A substitutional Bi impurity at the Ga site in GaAs (gallium monoarsenide) (charge 0, atom: As with 3 Ga at 2.42 to 2.43 Å and 1 Bi at 2.79 Å, 2.8 Å from the defect) was studied in r2SCAN ΔSCF (remark: such values missed their lab check; one k-point can split like atoms by about 0.3 eV), where its As 3d core-electron binding energy shift (ΔCEBE) relative to the pristine lattice equals -0.38 eV, its As 3d BE shift due to initial-state effects, relative to the perfect lattice equals -0.17 eV and its final-state relaxation contribution to the As 3d BE shift from the perfect-lattice value equals -0.21 eV.